Calculated properties

formula  symmetry  system  theory  remark  result
TiCoP  Pnma  (010) surface, 5.3 Å film  PBEsol+DMFT  -  largest lasting moment of a d shell in the paramagnet 0.231 μB; largest instantaneous moment of a d shell 1.609 μB; mass enhancement of the quasiparticles 1.329
Fe4Ge2Sc3Si2  #71  Er-for-Sc substitution (Er_Sc) (13-fold site), 16.7% Er doping  PBEsol+DMFT  not the ground state  largest lasting moment of a d shell in the paramagnet 0.976 μB; largest instantaneous moment of a d shell 1.961 μB